DFT results

HSE run on Mg3 S1 Se2 (Immm, no. 71), -2% biaxial strain in the (001) plane finished: calculated band gap Eg = 2.69 eV